DFT results

cubic Mo (Im-3m), cleavage along the (111) plane, cleaved between atomic layers spaced 0.91 Å apart / r2SCAN meta-GGA / unrelaxed E_sep (opening δ = 1.05 Å): 3.541 J/m² / unrelaxed E_sep (opening δ = 1.4 Å): 4.648 J/m² / unrelaxed E_sep (opening δ = 1.9 Å): 5.687 J/m² / unrelaxed E_sep (opening δ = 2.6 Å): 6.491 J/m² / unrelaxed E_sep (opening δ = 3.6 Å): 7.002 J/m² / ideal work of separation (rigid, fully separated): 7.246 J/m²
silicon dangling bond backed by one germanium, one oxygen and one silicon atom near the interface of HfO2/SiO2 on Si0.75Ge0.25(001) strained to the silicon lattice, 0.6 Å deep in Si0.75Ge0.25, from interface 1 at its top (001) face bordering SiO2 / r2SCAN meta-GGA (remark: one site in one model; shallow levels aren't counted) / lowest-energy charge state over the entire Si0.75Ge0.25 bandgap: 0.00 e